Simulation summary

revPBE run on tetragonal Hg2SeS in P-4m2, tetragonal (remark: doubtful: it includes the strain energy of another functional's geometry) finished: ΔE_mix vs. F-43m HgSe and F-43m HgS = 5.281 meV/atom